r2SCAN run on rhombohedral GaRh3Y2 (R-3m) finished: plasma energy (a) = 3.4 eV, plasma energy (c) = 4.9 eV
r2SCAN run on CoNiSi (Pnma) finished: highest mode slope = 3.3 cm-1/GPa, highest mode Gruneisen parameter = 1.68, least Gruneisen parameter of modes from 50 cm-1 = 1.08, bulk modulus = 208 GPa
r2SCAN run on AuV2S4 (Imm2) finished: mean phonon frequency (Au) = 80 cm-1, mean phonon frequency (V) = 278 cm-1, mean phonon frequency (S) = 302 cm-1
r2SCAN run on tetragonal InCu2BS4 (I-4) finished: Frohlich mass (hole) = 1.1 m_e, Frohlich mass (electron) = 0.23 m_e